DFT results

Calculations on KGaThBr6 (P-31c) with r²SCAN+rVV10 yield a K 3p orbital occupancy per atom of 6.0, a VBM-referenced center of mass of the occupied K 3p partial DOS of -12.63 eV, a Ga 4s orbital occupancy per atom of 2.0, a VBM-referenced center of mass of the occupied Ga 4s partial DOS of -2.48 eV, a Ga 4p orbital occupancy per atom of 0.9 and a Th 6d orbital occupancy per atom of 2.1.